tetragonal CsO2, (001)-plane biaxial strain: +2.4%, cell clamped out of plane by LAK -> calculated VBM–CBM gap 0.00 eV
ZnPt2Ca2 (space group Immm) by rev-vdW-DF2 -> calculated VBM–CBM gap 0.00 eV
Cd5STe4 (space group R-3m) by GGA-PBEsol -> calculated VBM–CBM gap 0.00 eV
AlGa5P4Sb2 (space group P3m1) by HSE -> calculated VBM–CBM gap 0.18 eV